Computed values

Formula & Space group & System & Method & Remark & Result \\
\hline
reaction SiCl* → Cl* + Si* on Ni-terminated δ-Ni2Si(100) (axes b < a < c) precovered with 3.8 SiCl per nm² & - & cell cross-section 1.05 nm^2 & optB88-vdW//rev-vdW-DF2 & not checked against measurements & reaction energy for separately adsorbed reactants and products 0.17 eV \\
V at the Σ5 symmetric tilt grain boundary with [001] tilt axis and (210) GB plane in bcc Mo & - & 0.89 nm² per solute atom & RPBE & only its sign in r2SCAN was checked against measurements; the fracture surfaces are metastable & Rice-Wang change in work of separation per solute atom, solute left in its as-cleaved position (negative if embrittling) 0.13 eV \\
the gas-phase ligand exchange Ru(acac)3 + BH3 → RuH(acac)2 + BH2OC(CH3)(CHC(CH3)(O)) & - & acac: acetylacetonate & PW6B95-D3(BJ)//ωB97X-D3(BJ) & not checked against measurements & enthalpy of reaction at 298 K -87.0 kJ mol⁻¹ \\
MgAl2O4 spinel & Fd-3m & S on O's site & DD-RSH-CAM & a further charge may be stable & maximum stable charge state 4 e; lowest charge state that is stable 0.00 e \\
a rearranged form of fluorinated monoclinic ZrO2(-111), with F, after replacing 3.0 O per nm² by 2 F each & - & 1.33 nm² cell & RPBE//r2SCAN+rVV10 & a rebuilt layer, which a real surface needn't reach & vacuum level shift relative to the unmodified surface, referenced to the electrostatic potential deep in the slab -0.14 eV \\
ZrSiO4 & I41/amd & La on Zr's site next to P on Si's site, charge -2 & r²SCAN & - & Bader partial charge q on one oxygen atom lying 0.5 Å from the defect center -1.47 e; Bader partial charge q on one oxygen atom lying 2.2 Å from the defect center -1.47 e; Bader partial charge q on one oxygen atom lying 2.4 Å from the defect center -1.46 e; net Bader charge of one oxygen atom located 2.7 Å from the center of the defect, for the lower-valued of 2 kinds of site there -1.51 e; net Bader charge of one oxygen atom located 2.7 Å from the center of the defect, for the higher-valued of 2 kinds of site there -1.19 e; Bader partial charge q on one oxygen atom lying 3.0 Å from the defect center -1.44 e \\
COOH* → CO2* + H* on Al/Cu-terminated θ-CuAl2(101) & - & - & harmonic transition-state theory on optB88-vdW//rev-vdW-DF2 & the same calculation in rev-vdW-DF2 missed its lab check on barriers & decadic logarithm of the forward rate coefficient in s⁻¹ at 200 °C 5.6; decadic logarithm of the forward rate coefficient in s⁻¹ at 300 °C 6.9; decadic logarithm of the forward rate coefficient in s⁻¹ at 400 °C 7.9; log10 of the reverse rate coefficient in s⁻¹ per surface site at 300 °C, for unit coverages of the reacting species 2.6 \\
formation of Hhfac* and OH* from hfac* and H2O* on Ir(100) & - & Hhfac: hexafluoroacetylacetone (enol), hfac: hexafluoroacetylacetonate & harmonic transition-state theory on RPBE//rev-vdW-DF2 & a lower minimum lies just before the saddle & common logarithm of the rate constant of the forward reaction in s⁻¹ per site, at 200 °C and unit coverages 7.6; common logarithm of the rate constant of the forward reaction in s⁻¹ per site, at 300 °C and unit coverages 8.1; common logarithm of the rate constant of the forward reaction in s⁻¹ per site, at 400 °C and unit coverages 8.5 \\
reaction H2* → 2 H* on Ru/Si-terminated CsCl-type RuSi(110) precovered with 8.2 Cl per nm² & - & cell cross-section 0.97 nm^2 & harmonic transition-state theory on r2SCAN+rVV10//rev-vdW-DF2 & the same calculation in rev-vdW-DF2 missed its lab check on clean surfaces' barriers; the surface itself rearranges; the layer rearranges into a lower form than its reference; the layer has a lower arrangement that the search missed; the search may have missed a lower arrangement of the layer & log10 of the reverse rate coefficient in s⁻¹ per surface site at 300 °C, for unit coverages of the reacting species 8.4 \\
In-Ga-Zn oxide (amorphous, 10:1:1 metal atomic ratio) & - & Ga atom (with a share of the trapped electrons; neighbours O at 1.89, 1.89 and 1.95 Å; nearest metal In at 2.88 Å; 1.5 Å from the defect) at an O vacancy (charge 0; the missing O was bonded to 3 In and 1 Ga; nearest metals Ga at 1.5 Å, In at 2.2 Å, In at 2.2 Å, In at 2.8 Å and In at 3.6 Å) & r²SCAN & a learned potential made the glass; the structure isn't a minimum in HSE06; includes a lasting rearrangement of the glass & s-electron gain inside the atomic sphere vs. the same atom with no defect 0.13 \\
Ta5N6 & P63/mcm & interstitial Pd & r²SCAN & not checked against measurements; the ideal crystal is unstable in this method & dissolution energy of Pd, referenced to bulk Pd 4.05 eV \\
Ga3AlP4 & P-43m & Nb on Al's site, an ordered alloy & DD-RSH-CAM & less sure for a partly filled d or f shell & charge-state transition level (+1/0) referenced to the VBM 0.72 eV; charge-state transition level (+1/0) under the CBM 1.66 eV \\